Simulation summary

r²SCAN gives a V_O–2F complex near the GeO₂/Ge(001) interface (a-GeO₂ side of interface 1, d = 0.4 Å) (remark: one site in one model; not checked against measurements) a binding energy (positive if bound) relative to 2 free F atoms (charge 0 before and after) of 9.04 eV, a binding energy (positive if bound) relative to 2 free F atoms (Fermi level at the VBM of Ge) of 9.04 eV, a binding energy (positive if bound) relative to 2 free F atoms (Fermi level at mid-gap of Ge) of 9.04 eV and a binding energy (positive if bound) relative to 2 free F atoms (Fermi level at the CBM of Ge) of 9.04 eV. HSE06 gives an O vacancy with added 2 F near the interface of SiO2 on the polar faces of 4H-SiC (depth 3.1 Å in a-SiO₂ from interface 1, on Si-face 4H-SiC (0001)) (remark: one site in one model; its depth differs with its charge; not checked against measurements) a binding energy (positive if bound) relative to 2 free F atoms (charge 0 before and after) of 11.18 eV, a binding energy (positive if bound) relative to 2 free F atoms (Fermi level at the VBM of 4H-SiC) of 9.92 eV, a binding energy (positive if bound) relative to 2 free F atoms (Fermi level at mid-gap of 4H-SiC) of 11.18 eV and a binding energy (positive if bound) relative to 2 free F atoms (Fermi level at the CBM of 4H-SiC) of 11.18 eV.